Computed values

When interstitial H in zinc-blende CdTe (space group F-43m) (charge +1, atom: Cd with 3 Te at 2.77 Å, 2.4 Å from the defect) is calculated with HSE06 ΔSCF on r²SCAN geometries (remark: such values missed their lab check, which had only other elements), the Cd 3d binding energy shift with respect to the pristine bulk is 0.74 eV.